Simulation summary

When a pair made of a substitutional silver impurity at the cadmium site and a substitutional indium impurity at the cadmium site in zinc blende cadmium telluride (F-43m) (charge 0, atom: Ag with 4 Te at 2.78 to 2.82 Å, part of the defect) is calculated with PBEsol ΔSCF on r2SCAN geometries (remark: such values missed their lab check, which had only other elements), the Ag 3d binding energy minus that of silver substituting for cadmium in charge state -1 is 0.30 eV.
When a pair made of a substitutional silver impurity at the zinc site and a hydrogen interstitial defect in zinc blende ZnS (charge 0, atom: Ag with 1 H at 2.01 Å and 3 S at 2.42 Å, part of the defect) is calculated with HSE06 ΔSCF on r2SCAN geometries (remark: such values missed their lab check, which had only other elements), the Ag 3d binding energy minus that of silver substituting for zinc in charge state -1 is 1.28 eV.
We ran HSE06 ΔSCF on r2SCAN geometries on a pair made of a substitutional silver impurity at the zinc site and a substitutional silicon impurity at the zinc site in zincite (zinc(II) oxide) (charge +1, atom: Ag with 4 O at 2.21 to 2.44 Å, part of the defect) (remark: such values missed their lab check, which had only other elements) and found that its Ag 3d binding energy minus that of silver substituting for zinc in charge state -1 is 1.02 eV.